{"compound": "Si2N2O", "space_group": "#36", "system": "Co dopant on a Si site (Co_Si), μ_tot(q = 0) = 5 μB, μ_tot(q = -1) = 4 μB", "method": "DD-r²SCAN", "remark": "such values missed their lab check", "vertical emission energy for recombination of a conduction band electron with the defect in charge state 0 [eV]": 5.49, "E_opt (vertical), electron photoionization to the conduction band from charge -1 [eV]": 6.98, "E_em^vert (h⁺ capture, initial q = -1) [eV]": 1.07, "E_opt (vertical), hole photoionization to the valence band from charge 0 [eV]": 2.56}
{"compound": "amorphous In-Ga-Zn oxide (In:Ga:Zn = 2:1:1)", "system": "O atom (bonded to 2 In and 2 Zn; 3.28 Å from the defect) at interstitial H (charge -1; as H on metal; nearest metals In at 1.8 Å, Ga at 1.9 Å, Ga at 2.7 Å, Ga at 3.2 Å and In at 3.2 Å)", "method": "r²SCAN", "remark": "such values missed their lab check; a learned potential made the glass; the structure isn't a minimum in HSE06; usually not the lowest form at this charge; includes a lasting rearrangement of the glass; the sign means little, as η is near 1", "¹⁷O quadrupole coupling constant (C_Q) [MHz]": 2.04, "EFG tensor asymmetry": 0.96}
{"compound": "(001)-oriented anatase TiO2 after surface hydroxylation (4.7 × 10¹⁴ terminal OH groups/cm²)", "system": "surface Ti atom (bonded to 5 O, and to O of the adsorbate; 1.5 Å below the adsorbate-free surface's top heavy atom) beside the adsorbed product of the step O-H* + Ti(OMe)4 → O-Ti(OMe)3* + MeOH, 0.78 nm⁻² coverage", "method": "HSE06 ΔSCF on r²SCAN+rVV10 geometries", "remark": "its lab check passed, but had no case like this; the real surface's full reconstruction is left out; the product may have lower forms; less sure for a transition metal in a compound", "Ti 2p3/2 relative binding energy (substrate line set to zero) [eV]": -0.12}
{"compound": "Ta(CH3)3Cl2* → Ta(CH3)2Cl2* + CH3* step on Si-terminated TaSi2(10-12) already holding 6.5 CH3* per nm²", "system": "cell cross-section 1.53 nm^2", "method": "RPBE//rev-vdW-DF2", "remark": "the surface itself rearranges; the layer rearranges into a higher form than its reference, and a lower one may exist; it binds differently on the clean surface", "coverage-induced shift of the transition-state energy from its clean-surface value, both relative to the gas phase [eV]": 2.84}